Calculated properties

Within PBE0-D3(BJ) on r2SCAN+rVV10 geometries, one HCl molecule in hydrogenated amorphous silicon carbonitride (SiCN:H) with 21% H (modelled as Si46N32C26H28) (at one cell's lowest site, centred 2.33 Å from the nearest atom of the undisturbed glass, closest contact H to H 1.31 Å) (remark: not checked against measurements; the glass is a bond-switching model; for the intact gas, which may also react with the glass) is found to have an energy of solution from the gas phase (negative if energetically favourable) of -0.31 eV. Within r²SCAN, amorphous Ta50Si20N30 with one added Au atom (initial guess: largest voids, structure relaxed, mean across sites) (remark: not checked against measurements; a learned potential made the glass; the glass settled further at some sites) is found to have an E_sol (ref. bulk Au) of 0.59 eV. Within RPBE on rescaled r2SCAN geometries, He bound to the Al vacancy in tetragonal copper dialuminide (space group I4/mcm, tetragonal) (He next to 9 Al and 4 Cu, including the vacancy's formation, He taken from He gas, removed Al referred to the pure element) (remark: not checked against measurements) is found to have a solution energy without ZPE correction of 2.20 eV and an energy of solution corrected for zero-point vibrations using r2SCAN frequencies of 2.27 eV. Within RPBE on r2SCAN geometries, substitutional Co on the Ta site in trigonal ditantalum nitride (space group P-31m, trigonal) (remark: not checked against measurements) is found to have a dissolution energy of Co with elemental bulk Co and Ta as reference states of 2.20 eV. Within HSE06 on r2SCAN geometries, interstitial Ru in a-SiN:H with 20 at.% H (in charge state +1, E_F = (E_VBM + E_CBM)/2, averaged over the most favourable site per cell) (remark: not checked against measurements; the glass is a bond-switching model; the glass settled further in some cells) is found to have an insertion energy relative to an isolated Ru atom of -3.01 eV. One Ar atom in Ta2O5 (amorphous) (deepest energy well in a single cell, centered 2.59 Å from the closest atom of the undisturbed matrix, with a closest contact of 2.76 Å between Ar and O) was studied in r2SCAN on r2SCAN+rVV10 geometries (remark: not checked against measurements; a learned potential made the glass), where its energy of solution from the gas phase (negative if energetically favourable) equals 0.49 eV. Within r2SCAN+rVV10 on r2SCAN geometries, gallium interstitial in hydrogenated SiCN glass, 21 at.% hydrogen (in charge state +1, E_F = (E_VBM + E_CBM)/2, averaged over the most favourable site per cell) (remark: not checked against measurements; the glass is a bond-switching model; the guest binds to a flaw of the glass in some cells; the glass settled further in some cells) is found to have an E_sol (ref. bulk Ga) of -0.06 eV and an insertion energy relative to an isolated Ga atom of -3.09 eV. Within r²SCAN, amorphous Si2N2O with one added Ga atom (in charge state +1, E_F = (E_VBM + E_CBM)/2, averaged over the most favourable site per cell) (remark: not checked against measurements; a learned potential made the glass; the guest binds to a flaw of the glass in some cells) is found to have an E_sol (ref. bulk Ga) of 1.11 eV and an insertion energy relative to an isolated Ga atom of -1.72 eV. Within RPBE on r2SCAN geometries, substitutional Ag on the C site in cubic tantalum carbide (space group Fm-3m, cubic) (chemical-potential range limited by precipitation of the pure elements or by vacancies forming spontaneously, without other compounds as competing phases) (remark: not checked against measurements) is found to have an Ag impurity formation energy in the Ta-rich limit, referenced to bulk Ag of 5.50 eV and an Ag impurity formation energy in the C-rich limit, referenced to bulk Ag of 5.92 eV. Within PBEsol on rescaled r2SCAN geometries, C in an interstitial position in cubic platinum dialuminide (space group Fm-3m, cubic) (minimum-energy C site, neighbors: 1 Pt and 4 Al, Pt dislodged from host lattice sites, CH4 precursor giving off H2) (remark: not checked against measurements; a lower, broken-up form of the interstitial isn't counted) is found to have a solution energy without ZPE correction of 4.17 eV and an energy of solution corrected for zero-point vibrations using r2SCAN frequencies of 3.63 eV. Substitutional Co on the Ti site in tetragonal Ti2CN (space group I41/amd, tetragonal) (atomically ordered alloy) was studied in PBEsol on r2SCAN geometries (remark: not checked against measurements), where its dissolution energy of Co with elemental bulk Co and Ti as reference states equals 4.68 eV. One Ne atom in ZrO2 (amorphous) (deepest energy well in a single cell, centered 2.18 Å from the closest atom of the undisturbed matrix, with a closest contact of 2.39 Å between Ne and O) was studied in PBE0-D3(BJ) on r2SCAN+rVV10 geometries (remark: not checked against measurements; a learned potential made the glass), where its energy of solution from the gas phase (negative if energetically favourable) equals 0.80 eV.